DFT results

MnZr6Te2 (P-62m), (0001)-oriented surface, terminated by Zr3Mn over Zr3Te2
functional: r2SCAN meta-GGA
work function: 3.3 eV

Er2MgSe4 (Fd-3m), interstitial Mg, in the growth that favours it most
functional: r2SCAN+rVV10 with HSE06 band edges
remark: further charges may be stable
formation energy with Fermi level at valence band top (charge +2): -2.68 eV
formation energy with Fermi level at valence band top (charge +1): -0.64 eV
formation energy with Fermi level at valence band top (charge 0): 1.51 eV